Task: estimate the LAK on r2SCAN geometries result for a Ga atom (bonded to 4 O at 1.82 to 1.87 Å) (the lower in coupling of 2 such) in underdense amorphous InGaZnO₄ of density 5.53 g/cm³ (defect-free, melt-quenched sample 2) (remark: such values missed their lab check; a learned potential made the glass; the sign means little, as η is near 1).
Answer: quadrupole coupling C_Q of ⁷¹Ga -18.5 MHz